- Rh₄CoSi₂ in R3̄m, magnetic ordering: 120° spiral: PBEsol largest spin moment on one atom 1.695 μB, density of states within about 0.4 eV of the Fermi level 0.852 states/eV per atom
- C₁₄H₂₂CuN₄ in P1̄, P = 1 GPa: LDA largest spin moment on one atom 0.482 μB
- Na₂OsCl₆ in R3̄: optPBE-vdW largest spin moment on one atom 1.454 μB
- C₃₀H₁₅IN₉ in P1, P = 2 GPa: HSE06+D3(BJ) (remark: doubtful: a missing or small moment may come from starting with too little spin, or none) largest spin moment on one atom 0.000 μB
- CuFeO₂ in P6₃/mmc, UUDD spin arrangement: HSE06 largest spin moment on one atom 1.033 μB; vs experimental value: CuFeO2 (delafosite, R-3m): ordered moment 4.4 μB (for Fe)
- K₂VBr₆ in Fm3̄m, antiferromagnetic order between adjacent (111) planes: HSE06 largest spin moment on one atom 1.142 μB
- MnSe in P6₃/mmc, UUDD spin arrangement: r²SCAN (remark: doubtful: it relaxed to a cell whose proportions differ from the given one's by over 8%) largest spin moment on one atom 4.436 μB, energy relative to the parallel start -96.41 meV per Mn atom
- Mn7S2Te5 in R3m: r²SCAN largest spin moment on one atom 4.529 μB